Simulation summary

compound  case  functional  remark  result
O-covered Ir(111) (0.25 ML, fcc sites, 2×2)  N atom (bonded to H and 2 C, and to Ir of the surface) of intact adsorbed HNEtMe, surface coverage 0.98 nm⁻²  PBEsol ΔSCF on r2SCAN+rVV10 geometries  its lab check passed, but had no case like this  core-level N 1s binding energy (from the Fermi level, calibrated to one measured line) 399.77 eV
hydroxylated monoclinic HfO<sub>2</sub>(001) surface (7.6 bridging OH/nm²)  N atom (in C12H29N3Ta; bonded to 2 C and Ta, and to Hf of the surface) of the adsorbed product of the step O-H* + Ta(NtBu)(NEt2)3 → O-Ta(NtBu)(NEt2)2* + HNEt2, surface coverage 0.95 nm⁻²  HSE06 ΔSCF on r2SCAN+rVV10 geometries  its lab check passed, but had no case like this; the product may have lower forms  core-level N 1s binding energy (from the vacuum level of the adsorbate-free surface, calibrated to one measured line) 402.82 eV
orthorhombic Hf0.5Zr0.5O2 between TiN(111) electrodes  N atom (bonded to 6 Ti at 2.13 to 2.17 Å; 3.0 Å from the defect's centre; 3.5 Å into the electrode from the electrode's outer plane that the polarization points towards) at O on N's site (3.5 Å into the electrode from the electrode's outer plane that the polarization points towards) in a stack  PBEsol ΔSCF on r2SCAN geometries  atoms' shifts narrowly missed their lab check; one small model of the interface; the stack's own moments are left out  core-level N 1s binding energy (from the Fermi level, calibrated to one measured line) 397.37 eV; core-level N 1s binding-energy shift (relative to the mean line inside the electrode without the defect) 0.05 eV; initial-state part of the N 1s shift (relative to the mean line inside the electrode without the defect) 0.04 eV; final-state (screening) part of the N 1s shift (relative to the mean line inside the electrode without the defect) 0.01 eV
NH<sub>2</sub>/NH-terminated β-Si<sub>3</sub>N<sub>4</sub>(0001) with 6.0 NH<sub>2</sub> nm⁻² and 6.0 NH nm⁻²  surface N atom (bonded to 2 Si, and to Hf of the adsorbate; 1.5 Å below the adsorbate-free surface's top heavy atom) beside the adsorbed product of the step Hf-N-H* + Si2Cl6 → Hf-N-Si(SiCl3)Cl2* + HCl (earlier: HfCl4 binds at N-H and loses Cl as HCl, then NH3 replaces the grafted group's Cl with NH2, releasing HCl (three times); SiCl3 = trichlorosilyl), surface coverage 0.67 nm⁻²  HSE06 ΔSCF on r2SCAN+rVV10 geometries  its lab check passed, but had no case like this; the product may have lower forms  core-level N 1s binding energy (from the vacuum level of the adsorbate-free surface, calibrated to one measured line) 399.74 eV; core-level N 1s binding-energy shift (relative to the substrate's own line) -0.69 eV
clean, distorted cubic TaN(100) surface  N atom (in C12H30N4W; bonded to 2 C and W, and to Ta of the surface) of reacted W(NtBu)2(NMe2)2 (split into C10H24N3W (on N and Ta) and C2H6N (on Ta)), surface coverage 0.65 nm⁻²  PBEsol ΔSCF on r2SCAN+rVV10 geometries  its lab check passed, but had no case like this; the thin slab distorts; the surface is metastable, as it has a lower form; the slab is probably too thin, so it may be 0.4 eV off; other products may be lower  core-level N 1s binding energy (from the Fermi level, calibrated to one measured line) 398.87 eV; core-level N 1s binding-energy shift (relative to the substrate's own line) 0.23 eV
bare Mo(110) slab  N atom (bonded to 2 C and Si) of intact adsorbed SiH2(NMe2)2, surface coverage 0.89 nm⁻²  r2SCAN ΔSCF on r2SCAN+rVV10 geometries  its lab check passed, but had no case like this  core-level N 1s binding energy (from the Fermi level, calibrated to one measured line) 398.40 eV
bare Rh(111)  N atom (in NH; bonded to H, and to 3 Rh of the surface) of the adsorbed product of the step NH2* → NH* + H* (earlier: NH2 is adsorbed alone), coverage 1.01 per nm²  RPBE ΔSCF on r2SCAN+rVV10 geometries  the product may have lower forms  core-level N 1s binding energy (from the Fermi level, calibrated to one measured line) 397.69 eV
hydroxylated hexagonal La<sub>2</sub>O<sub>3</sub>(0001) with a surface OH concentration of 10.0 × 10¹⁴ cm⁻²  N atom (in C12H29N3Ta; bonded to C and Ta; accepting an H bond from O) of the adsorbed product of the step O-H* + Ta(NtBu)(NEt2)3 → O-Ta(NtBu)(NEt2)2* + HNEt2, surface coverage 0.83 nm⁻²  PBEsol ΔSCF on r2SCAN+rVV10 geometries  its lab check passed, but had no case like this; one of several forms of this termination; the surface is metastable, as it has a lower form; the product may have lower forms; a little less sure, as it converged slowly  core-level N 1s binding energy (from the vacuum level of the adsorbate-free surface, calibrated to one measured line) 399.91 eV
bare Al(111)  N atom (bonded to N, and to 3 Al of the surface) of intact adsorbed N2O, coverage 0.91 per nm²  RPBE ΔSCF on r2SCAN+rVV10 geometries  its lab check passed, but had no case like this; at best metastable, as a reacted form is lower  core-level N 1s binding energy (from the Fermi level, calibrated to one measured line) 397.94 eV